{"formula": "unsupported 6-cation-layer HfO2 (101) slab cleaved from the tetragonal P42/nmc phase", "case": "indexed on a 3.6 × 3.6 × 5.2 Å cell, with 2 H2O taken up on each face, doped with 2 N for O and 1 O vacancy per 45 Å² cell, dopants in the second cation layer at the face with the lower vacuum level before doping", "xc": "one-shot HSE06 on r²SCAN+rVV10 orbitals and geometries", "remark": "not checked against measurements; includes the doped film's leaving its phase; sensitive to the arrangement of H; the k-mesh can miss a band edge", "surface ionization energy, face with the higher undoped-film vacuum level [eV]": 7.63, "ionization potential, face with the lower vacuum level before doping [eV]": 7.36, "E_A at the face with the higher vacuum level prior to doping [eV]": 2.62, "EA of the face with the lower vacuum level before doping [eV]": 2.35, "theoretical energy gap (counting any surface states) [eV]": 5.0}